Compound & Symmetry & System & Theory & Remark & Result \\
\hline
Ge3Si3N8 & P-6 & - & PBEsol & doubtful: it includes the strain energy of another functional's geometry & E$_{f}$ -0.77 eV per atom \\
SnNbSe$_{4}$ & - & 2D form & WC & - & DOS near E$_{F}$ (about ±0.2 eV) 0.438 states/eV per atom \\